Calculated properties

Within r2SCAN meta-GGA, Si5C3 in Amm2 (at 4 GPa) is found to have a density of electronic states g(E) within roughly 0.2 eV on either side of the Fermi level of 0.264 states/eV per atom.
Within LDA (VWN)+SOC, C15 NbCo2 in Fd-3m is found to have a density of electronic states g(E) within roughly 0.2 eV on either side of the Fermi level of 1.599 states/eV per atom.
La2AsSe in R-3m was studied in DFT (PBEsol), where its density of electronic states g(E) within roughly 0.2 eV on either side of the Fermi level equals 0.397 states/eV per atom, its average Fermi velocity equals 6.279 10⁵ m/s, its arithmetic mean of the Voigt and Reuss shear moduli equals 40.62 GPa, its VRH-averaged elastic modulus E equals 103.0 GPa, its elastic modulus C11 equals 127.3 GPa and its elastic modulus C12 equals 39.48 GPa.
Within PBEsol+D3, Ga4NP2Sb in P-4m2 is found to have a density of electronic states g(E) within roughly 0.2 eV on either side of the Fermi level of 0.097 states/eV per atom.
Zr5AlC2 in P-6m2 was studied in DFT (PBEsol), where its density of electronic states g(E) within roughly 0.2 eV on either side of the Fermi level equals 0.432 states/eV per atom, its arithmetic mean of the Voigt and Reuss shear moduli equals 77.95 GPa, its VRH-averaged elastic modulus E equals 194.0 GPa, its elastic modulus C11 equals 256.8 GPa, its elastic modulus C12 equals 78.88 GPa and its elastic modulus C13 equals 64.29 GPa.
Within DFT (PBEsol), cobalt niobium silicide (Co2NbSi2) in I4/mmm is found to have a density of electronic states g(E) within roughly 0.2 eV on either side of the Fermi level of 0.490 states/eV per atom.
titanium niobium carbide (Ti5NbC3) in P31m was studied in HSEsol, where its density of electronic states g(E) within roughly 0.2 eV on either side of the Fermi level equals 0.518 states/eV per atom.
Within DFT (PBEsol), dihafnium silicide in P63/mmc is found to have a density of electronic states g(E) within roughly 0.2 eV on either side of the Fermi level of 0.446 states/eV per atom, a direction-averaged Drude plasma frequency of 2.624 eV, an intraband plasma energy for polarisation parallel to the basal plane of 2.166 eV, a directionally averaged resistivity–mean free path product of 30.73 10⁻¹⁶ Ω m², a basal-plane ρλ of 42.88 10⁻¹⁶ Ω m² and a c-axis resistivity scaling figure of merit (ρ_0λ) of 19.61 10⁻¹⁶ Ω m².